DFT results

A Ti-for-La substitution in LaCN2F (space group #63) (site fraction 1/6) was studied in HSE, where its substitution energy equals 3.91 eV. Sn3Ge3SeS3Te2 (space group #8) was studied in GGA-PBEsol, where its volume equals 24.3 Å³ per atom.